{"formula": "tetragonal NdLaBa2N2", "sg": "P4mm", "xc": "MACE-MPA-0 (machine-learned potential)", "remark": "doubtful: the cell and its end members may not have kept one structure", "energy of mixing from BaLaN and BaNdN in the P4/nmm structure [meV/atom]": 1.543}